DFT results

compound, space group, theory, remark, result
SiCO4, C2221, MACE-MPA-0 (machine-learned potential), -, G_Hill 61.81 GPa; E_Hill 134.0 GPa
Ga2Al4As2PSb3, "Pm, #6", PET-OMat-S (machine-learned potential), -, G_Hill 32.96 GPa; E_Hill 82.62 GPa; maximum zone-centre phonon frequency ω_max of the modelled cell 394.1 cm⁻¹; enthalpy of mixing ΔH_mix from the Pm end members Ga2Al4As3Sb3 and Ga2Al4P3Sb3 1.708 meV atom⁻¹; Poisson's ratio νH in the Hill approximation 0.254; empirical-model Hv 4.976 GPa
MgSb2, P21/m, PET-OMat-S (machine-learned potential), -, G_Hill 13.35 GPa; E_Hill 35.33 GPa
In2CS, R3m, PBEsol, doubtful, G_Hill 30.38 GPa; E_Hill 80.35 GPa; C11 139.1 GPa; C12 62.76 GPa; C13 36.12 GPa; C33 133.8 GPa
Au5CuSn6, R-3, PET-OMAD-S (machine-learned potential), -, G_Hill 25.06 GPa; E_Hill 68.42 GPa; C11 109.2 GPa; C12 72.64 GPa; C13 61.93 GPa; C33 153.9 GPa
MnFeS2O8, "C2/m, #12", MACE-MPA-0 (machine-learned potential), -, G_Hill 28.96 GPa; E_Hill 74.34 GPa; maximum zone-centre phonon frequency ω_max of the modelled cell 1136 cm⁻¹; enthalpy of mixing ΔH_mix from the Cmcm end members MnSO4 and FeSO4 3.942 meV atom⁻¹; Poisson's ratio νH in the Hill approximation 0.283; longitudinal sound velocity vl (polycrystalline) 5.404 km/s
ordered SrTe0.75Se0.25, "Pm-3m, #221", PET-OMAD-S (machine-learned potential), -, G_Hill 22.40 GPa; E_Hill 56.31 GPa; enthalpy of mixing ΔH_mix from the Fm-3m end members SrTe and SrSe 26.59 meV atom⁻¹; Poisson's ratio νH in the Hill approximation 0.257; longitudinal sound velocity vl (polycrystalline) 3.744 km/s; polycrystalline shear wave velocity 2.140 km/s
K2NiF4-type Cs2CdCl4, -, SevenNet-l3i5 (machine-learned potential), -, G_Hill 4.31 GPa; E_Hill 11.87 GPa; C11 30.44 GPa; C12 8.13 GPa; C13 9.66 GPa; C33 29.61 GPa